## Cs<sub>2</sub>Ge<sub>3</sub>Cl<sub>8</sub> [#12]
r²SCAN+rVV10 results
E(VB) − E(VB−1): 0.29 eV

## RaTaF<sub>7</sub> [#11]
r²SCAN results
E(VB) − E(VB−1): 0.00 eV

## Br4 Cd1 Cs1 Rb1 [#40]
r²SCAN+rVV10 results
E(VB) − E(VB−1): 0.00 eV

## NaAgSnBr<sub>4</sub> [#74]
r²SCAN+rVV10 results
E(VB) − E(VB−1): 0.04 eV

## K3MgIn3Cl8 [R-3m]
r²SCAN+rVV10 results
E(VB) − E(VB−1): 0.00 eV

## Fr2Na3Cl5 [Immm]
r²SCAN+rVV10 results
E(VB) − E(VB−1): 0.01 eV

## Mg<sub>2</sub>ZnF<sub>6</sub> [#58]
r²SCAN results
E(VB) − E(VB−1): 0.00 eV

## Cs<sub>6</sub>Bi<sub>4</sub>O<sub>9</sub> [#2]
r²SCAN results
E(VB) − E(VB−1): 0.01 eV

## BaSrCaMoO<sub>6</sub> [#216]
r²SCAN results
E(VB) − E(VB−1): 0.00 eV

## ZnGa<sub>2</sub>Te<sub>3</sub>Se [#1]
r²SCAN+rVV10 results
E(VB) − E(VB−1): 0.02 eV

## NaLu(SeO<sub>4</sub>)<sub>2</sub> [#12]
r²SCAN results
E(VB) − E(VB−1): 0.22 eV

## Fr2UO2S2 [C2/m]
r²SCAN+rVV10 results
E(VB) − E(VB−1): 0.01 eV

## ordered In<sub>0.5</sub>Al<sub>0.5</sub>F<sub>2</sub> [#15]
r²SCAN results
E(VB) − E(VB−1): 2.05 eV

## Ba<sub>4</sub>Ge<sub>3</sub>S<sub>9</sub>Cl<sub>2</sub> [#173]
r²SCAN+rVV10 results
E(VB) − E(VB−1): 0.00 eV

## red lead [#55]
r²SCAN results
E(VB) − E(VB−1): 0.59 eV

## FeZrTe [#216]
r²SCAN results
E(VB) − E(VB−1): 0.00 eV

## BaErCuS<sub>3</sub> [#63]
r²SCAN results
E(VB) − E(VB−1): 0.05 eV

## Cs2(N3)Cl [P4/mbm]
r²SCAN+rVV10 results
E(VB) − E(VB−1): 0.27 eV

## Mg<sub>3</sub>Sn<sub>2</sub>O<sub>7</sub> [#36]
r²SCAN results
E(VB) − E(VB−1): 0.00 eV

## scandium(III) telluride [#2]
r²SCAN+rVV10 results
E(VB) − E(VB−1): 0.00 eV

## Ca<sub>3</sub>B<sub>2</sub>N<sub>4</sub> [#64]
r²SCAN results
E(VB) − E(VB−1): 0.00 eV

## C<sub>15</sub>H<sub>12</sub>BrN<sub>3</sub>O [#4]
r²SCAN+rVV10 results
E(VB) − E(VB−1): 0.00 eV

## Rb<sub>2</sub>Cu<sub>2</sub>ThTe<sub>4</sub> [#12]
r²SCAN+rVV10 results
E(VB) − E(VB−1): 0.20 eV

## Tl<sub>4</sub>TeBr<sub>2</sub> [#122]
r²SCAN+rVV10 results
E(VB) − E(VB−1): 0.00 eV